Simulation summary

| Crystal | System | Functional | Remark | Result |
|---|---|---|---|---|
| non-crystalline Al2O3 with 7.2 surface OH groups per square nanometer | reaction O-H* + MoO2Cl2 → O-MoO2Cl* + HCl at a full inhibitor layer of trimethoxy(phenyl)silane (bound by SiPh(OMe)3 + H* → SiC8H11O2* + CH4O; 1.8 per nm²), 1.11 nm² cell, gas at 10 Pa | transition-state theory on r2SCAN+rVV10 | not checked against measurements; one patch of a glass that a learned potential made; the slab has a lower form; with estimated vibrations | Arrhenius parameter Ea for the rate constant from the adsorbed state at 400 °C 0.90 eV; log10 of the prefactor of the reaction from the adsorbed state in s⁻¹ at 400 °C 13.2; base-10 logarithm of the unimolecular rate constant from the adsorbed state in s⁻¹ at 400 °C 6.5; log kb (base 10, backward reaction, s⁻¹) at 400 °C 12.5; log10 of the reactive uptake coefficient at 400 °C -5.9 |
| bare Ru(0001) | reaction HfCl4 → HfCl3* + Cl* at a full inhibitor layer of 1,2-ethanedithiol (bound by ethanedithiol → C2H5S2* + ½ H2; 3.2 per nm²), less one molecule per cell,, 1.57 nm² cell, gas at 10 Pa | transition-state theory on rev-vdW-DF2//r2SCAN+rVV10 | not checked against measurements; from a constrained structure, not a true saddle; with estimated vibrations | Arrhenius parameter Ea for the rate constant from the adsorbed state at 250 °C 0.20 eV; base-10 logarithm of the unimolecular rate constant from the adsorbed state in s⁻¹ at 250 °C 11.2; log kb (base 10, backward reaction, s⁻¹) at 250 °C 9.7; log10 of the forward rate per site in s⁻¹ at 250 °C, ignoring the reverse reaction 4.1 |
| amorphous Si3N4 with 4.3 NH2 and 4.3 NH per nm², carrying the product of N-H* + Ru(acac)3 → N-Ru(acac)2* + Hacac | reaction Ru(acac)2* + H2 → RuH(acac)* + Hacac, 2.33 nm² cell, gas at 10 Pa | transition-state theory on rev-vdW-DF2//r2SCAN+rVV10 | not checked against measurements; a higher saddle may lie on the way; an approximate top, which may be no true saddle; its edge-sharing tetrahedra may be unusually reactive; one patch of a glass that a learned potential made; the slab has a lower form | Arrhenius parameter Ea for the rate constant from the adsorbed state at 250 °C 1.18 eV; base-10 logarithm of the unimolecular rate constant from the adsorbed state in s⁻¹ at 250 °C -1.3; log kb (base 10, backward reaction, s⁻¹) at 250 °C 8.9; log10 of the reactive uptake coefficient at 250 °C -15.0 |
| bare Pt(111) | reaction MoO2Cl2 → MoO2Cl* + Cl* at a full inhibitor layer of trimethoxy(propyl)silane (bound by Si(nPr)(OMe)3 → SiC6H15O3* + ½ H2; 1.8 per nm²), 1.67 nm² cell, gas at 10 Pa | transition-state theory on optB88-vdW//r2SCAN+rVV10 | not checked against measurements; from a constrained structure, not a true saddle; the top may be a constrained point on the way into the layer; with estimated vibrations | Arrhenius parameter Ea for the rate constant from the adsorbed state at 400 °C 0.19 eV |
| clean TiN(100) | reaction Mo(CO)6 → Mo(CO)5* + CO* at a full inhibitor layer of 1-hexyne (bound by BuCCH → C6H9* + ½ H2; 5.6 per nm²), less one molecule per cell,, 1.78 nm² cell, gas at 10 Pa | transition-state theory on optB88-vdW//r2SCAN+rVV10 | not checked against measurements; from a constrained structure, not a true saddle; with estimated vibrations | Arrhenius parameter Ea for the rate constant from the adsorbed state at 250 °C 1.40 eV; base-10 logarithm of the unimolecular rate constant from the adsorbed state in s⁻¹ at 250 °C -2.9; log kb (base 10, backward reaction, s⁻¹) at 250 °C 7.2; log10 of the forward rate per site in s⁻¹ at 250 °C, ignoring the reverse reaction -8.6 |
| wurtzite CoO(0001) with 5.7 bridging OH per nm² (a model of native cobalt oxide) | reaction Ru(tmm)(CO)3 → C7H5O3Ru* + H* (by C-H scission, and then H2O leaves to the gas; Ru(tmm)(CO)3 = tricarbonyl(trimethylenemethane)ruthenium) at a full inhibitor layer of ethanol (bound by EtOH + OH* → C2H5O* + H2O; 5.7 per nm²), less one molecule per cell,, 1.40 nm² cell, gas at 10 Pa | transition-state theory on r2SCAN+rVV10 | not checked against measurements; from a constrained structure, not a true saddle; the inhibitors move aside, over an unknown barrier; with estimated vibrations | Arrhenius parameter Ea for the rate constant from the adsorbed state at 250 °C 2.01 eV; log10 of the prefactor of the reaction from the adsorbed state in s⁻¹ at 250 °C 12.9; base-10 logarithm of the unimolecular rate constant from the adsorbed state in s⁻¹ at 250 °C -6.5; log10 of the reactive uptake coefficient at 250 °C -21.1 |
| bare tungsten(110) | reaction [C6H5FN]* + MoCl5 → Cl* + [C6H5FN]MoCl4* at a full inhibitor layer of FC6H4NH2 (bound by FC6H4NH2 → C6H5NF* + ½ H2; 2.7 per nm²), 1.48 nm² cell, gas at 10 Pa | transition-state theory on rev-vdW-DF2//r2SCAN+rVV10 | not checked against measurements; each molecule is taken to wait as the bound ion; from a constrained structure, not a true saddle; the adsorbed precursor is ionized, so this holds only at about one per cell; with estimated vibrations | Arrhenius parameter Ea for the rate constant from the adsorbed state at 400 °C 0.99 eV; base-10 logarithm of the unimolecular rate constant from the adsorbed state in s⁻¹ at 400 °C 3.9; log10 of the forward rate per site in s⁻¹ at 400 °C, ignoring the reverse reaction 0.6 |
| (2×1)-reconstructed Si0.5Ge0.5(100) with each dimer atom capped by one H | reaction Si-H* + PH2(tBu) → Si-PH(tBu)* + H2 (PH2(tBu) = (tert-butyl)phosphine), 1.22 nm² cell, gas at 10 Pa | transition-state theory on HSE06-D3(BJ)//r2SCAN+rVV10 | r2SCAN+rVV10 missed its lab check on sticking probabilities; one random arrangement of the alloy; with estimated vibrations | Arrhenius parameter Ea for the rate constant from the adsorbed state at 250 °C 1.75 eV; base-10 logarithm of the unimolecular rate constant from the adsorbed state in s⁻¹ at 250 °C -4.8; log kb (base 10, backward reaction, s⁻¹) at 250 °C -2.0; log10 of the reactive uptake coefficient at 250 °C -17.3 |
| bare copper(111) | reaction Ru(EtCp)(dmpd) → C14H19Ru* + H* (by C-H scission; Ru(EtCp)(dmpd) = (2,4-dimethylpentadienyl)(ethylcyclopentadienyl)ruthenium) at a full inhibitor layer of butanethiol (bound by BuSH → C4H9S* + ½ H2; 6.1 per nm²), less one molecule per cell,, 1.48 nm² cell, gas at 10 Pa | transition-state theory on r2SCAN+rVV10 | not checked against measurements; an unconfirmed saddle; with estimated vibrations | Arrhenius parameter Ea for the rate constant from the adsorbed state at 250 °C 3.07 eV; log10 of the prefactor of the reaction from the adsorbed state in s⁻¹ at 250 °C 14.1; base-10 logarithm of the unimolecular rate constant from the adsorbed state in s⁻¹ at 250 °C -15.5; log10 of the reactive uptake coefficient at 250 °C -29.4 |
| hydroxylated monoclinic HfO2(-111) surface with 2.3 terminal and 2.3 bridging OH groups per nm² | reaction O-H* + Ru(EtCp)2 → O-Ru(EtCp)* + EtCpH (Ru(EtCp)2 = bis(ethylcyclopentadienyl)ruthenium) at a full inhibitor layer of aniline (bound by aniline + OH* → C6H6N* + H2O; 4.6 per nm²), less one molecule per cell,, 1.31 nm² cell, gas at 10 Pa | transition-state theory on ωB97M-V//r2SCAN+rVV10 | not checked against measurements; from a constrained structure, not a true saddle; with estimated vibrations | Arrhenius parameter Ea for the rate constant from the adsorbed state at 250 °C 6.57 eV; base-10 logarithm of the unimolecular rate constant from the adsorbed state in s⁻¹ at 250 °C -50.1; log10 of the reactive uptake coefficient at 250 °C -60.3 |
| uncovered cubic TaN(100) in a distorted form | reaction [C4H9O3P]H* + MoCl5 → [C4H9O3P]MoCl4* + HCl at a full inhibitor layer of butylphosphonic acid (bound by BuPO3H2 → PC4H10O3* + ½ H2; 5.2 per nm²), 1.54 nm² cell, gas at 10 Pa | transition-state theory on optB88-vdW//r2SCAN+rVV10 | not checked against measurements; each molecule is taken to wait as the bound ion; its electronic state is in doubt; the adsorbed precursor is ionized, so this holds only at about one per cell; the ideal slab's distortion is peculiar to this cell; with estimated vibrations | Arrhenius parameter Ea for the rate constant from the adsorbed state at 400 °C 2.93 eV; base-10 logarithm of the unimolecular rate constant from the adsorbed state in s⁻¹ at 400 °C -11.5 |
| non-crystalline SiO2 with 4.1 surface OH groups per square nanometer | reaction [C8H18O3P]* + Ru(tmm)(CO)3 → [C8H18O3P]Ru(tmm)(CO)2* + CO (Ru(tmm)(CO)3 = tricarbonyl(trimethylenemethane)ruthenium) at a full inhibitor layer of octylphosphonic acid (bound by OctPO3H2 + OH* → PC8H18O3* + H2O; 4.1 per nm²), 1.45 nm² cell, gas at 10 Pa | transition-state theory on optB88-vdW//r2SCAN+rVV10 | not checked against measurements; from a constrained structure, not a true saddle; one patch of a glass that a learned potential made; the slab has a lower form; with estimated vibrations | Arrhenius parameter Ea for the rate constant from the adsorbed state at 250 °C 4.37 eV; base-10 logarithm of the unimolecular rate constant from the adsorbed state in s⁻¹ at 250 °C -30.1; log10 of the reactive uptake coefficient at 250 °C -41.3 |
| bare molybdenum(110) | reaction [C4H12O3Si]* + Mo(CO)6 → [C4H12O3Si]Mo(CO)5* + CO at a full inhibitor layer of butyltrihydroxysilane (bound by Si(nBu)(OH)3 → SiC4H11O3* + ½ H2; 5.2 per nm²), 1.54 nm² cell, gas at 10 Pa | transition-state theory on r2SCAN+rVV10 | not checked against measurements; from a constrained structure, not a true saddle; the reference layer relaxed to a lower form; with estimated vibrations | Arrhenius parameter Ea for the rate constant from the adsorbed state at 250 °C 4.73 eV; log10 of the prefactor of the reaction from the adsorbed state in s⁻¹ at 250 °C 9.0; base-10 logarithm of the unimolecular rate constant from the adsorbed state in s⁻¹ at 250 °C -36.6; log10 of the reactive uptake coefficient at 250 °C -50.3 |
| non-crystalline RuO2 skin on Ru(0001) carrying 3.8 OH groups per nm² (native oxide of ruthenium, modelled) | reaction Ru(tmm)(CO)3 → Ru(tmm)(CO)2* + CO (Ru(tmm)(CO)3 = tricarbonyl(trimethylenemethane)ruthenium) at a full inhibitor layer of pyridine (bound by pyridine → pyridine*; 1.9 per nm²), 1.57 nm² cell, gas at 10 Pa | transition-state theory on optB88-vdW//r2SCAN+rVV10 | not checked against measurements; from a constrained structure, not a true saddle; its electronic state is in doubt; one patch of a glass that a learned potential made; the reference layer relaxed to a lower form; the true top may be higher; with estimated vibrations | Arrhenius parameter Ea for the rate constant from the adsorbed state at 250 °C 1.54 eV; base-10 logarithm of the unimolecular rate constant from the adsorbed state in s⁻¹ at 250 °C -2.0; log10 of the reactive uptake coefficient at 250 °C -9.1 |
| bare rhodium(111) | reaction [C4H9S]* + MoCl5 → Cl* + [C4H9S]MoCl4 at a full inhibitor layer of butanethiol (bound by BuSH → C4H9S* + ½ H2; 7.0 per nm²), 0.99 nm² cell, gas at 10 Pa | transition-state theory on optB88-vdW//r2SCAN+rVV10 | not checked against measurements; a surface atom is drawn up, over an unknown barrier; an inhibitor lifts off the surface, over an unknown barrier; from a constrained structure, not a true saddle; its electronic state is in doubt; r2SCAN+rVV10's magnetism here may be an artefact; the adsorbed precursor is ionized, so this holds only at about one per cell; with estimated vibrations | Arrhenius parameter Ea for the rate constant from the adsorbed state at 400 °C 3.68 eV; base-10 logarithm of the unimolecular rate constant from the adsorbed state in s⁻¹ at 400 °C -15.9 |
| Si(110):H with one Si–H bond per top-layer atom | reaction Si-H* + Ge2H6 → Si-GeH3* + GeH4, 1.25 nm² cell, gas at 10 Pa | transition-state theory on r2SCAN+rVV10 | this method missed its lab check on sticking probabilities; a lower path may exist; with estimated vibrations | Arrhenius parameter Ea for the rate constant from the adsorbed state at 250 °C 2.40 eV; log10 of the prefactor of the reaction from the adsorbed state in s⁻¹ at 250 °C 12.1; base-10 logarithm of the unimolecular rate constant from the adsorbed state in s⁻¹ at 250 °C -11.0; log10 of the reactive uptake coefficient at 250 °C -25.1 |
| bare cobalt(0001) | reaction CoCp2 → C10H9Co* + H* (by C-H scission; CoCp2 = bis(cyclopentadienyl)cobalt) at a full inhibitor layer of acetic acid (bound by AcOH → C2H3O2* + ½ H2; 6.8 per nm²), less one molecule per cell,, 1.47 nm² cell, gas at 10 Pa | transition-state theory on rev-vdW-DF2//r2SCAN+rVV10 | not checked against measurements; its electronic state is in doubt; the inhibitors move aside, over an unknown barrier; with estimated vibrations | Arrhenius parameter Ea for the rate constant from the adsorbed state at 250 °C 1.00 eV; base-10 logarithm of the unimolecular rate constant from the adsorbed state in s⁻¹ at 250 °C 1.6 |
| amorphous Ta2O5 at 4.7 OH·nm⁻² bearing the O-Mo(PhEt)(PhEt·H)* species left when Mo(PhEt)2 reacts with O-H* and the H goes onto one ethylbenzene ring | reaction Mo(PhEt)(PhEt·H)* + H2 → MoH(PhEt)* + PhEt·H2, 1.27 nm² cell, gas at 10 Pa | transition-state theory on optB88-vdW//r2SCAN+rVV10 | not checked against measurements; a lower path may exist; a structure isn't fully relaxed; includes a rearrangement of the surface; one patch of a glass that a learned potential made; the precursor's own reaction is doubtful; the reference surface isn't in its lowest form; the saddle may be that of another motion; the slab has a lower form; the surface rearranged as it relaxed | Arrhenius parameter Ea for the rate constant from the adsorbed state at 250 °C 0.99 eV; base-10 logarithm of the unimolecular rate constant from the adsorbed state in s⁻¹ at 250 °C 3.7 |
| hydroxylated w-ZnO(0001) with 5.6 bridging OH nm⁻² | reaction Mo(CO)6 → MoC6O6* (in which the surface's O-H bond parts), 1.08 nm² cell, gas at 10 Pa | transition-state theory on rev-vdW-DF2//r2SCAN+rVV10 | this method missed its lab check on sticking probabilities; the polar slab has an unscreened field | Arrhenius parameter Ea for the rate constant from the adsorbed state at 250 °C 0.23 eV; base-10 logarithm of the unimolecular rate constant from the adsorbed state in s⁻¹ at 250 °C 9.8; log kb (base 10, backward reaction, s⁻¹) at 250 °C 3.9; log10 of the forward rate per site in s⁻¹ at 250 °C, ignoring the reverse reaction -0.9 |
| bare W2N(001) with the tetragonal β-Mo2N structure | reaction Ru(EtCp)2 → C14H17Ru* + H* (by C-H scission, on the surface's metal atoms; Ru(EtCp)2 = bis(ethylcyclopentadienyl)ruthenium) at a full inhibitor layer of (dimethylamino)trimethylsilane (bound by SiMe3(NMe2) → SiC5H14N* + ½ H2; 2.0 per nm²), less one molecule per cell,, 1.46 nm² cell, gas at 10 Pa | transition-state theory on r2SCAN+rVV10 | not checked against measurements; an unconfirmed saddle; its electronic state is in doubt; the slab has a lower form; with estimated vibrations | Arrhenius parameter Ea for the rate constant from the adsorbed state at 250 °C 0.53 eV; log10 of the prefactor of the reaction from the adsorbed state in s⁻¹ at 250 °C 13.1; base-10 logarithm of the unimolecular rate constant from the adsorbed state in s⁻¹ at 250 °C 8.0; log kb (base 10, backward reaction, s⁻¹) at 250 °C -0.1; log10 of the reactive uptake coefficient at 250 °C 0.0 |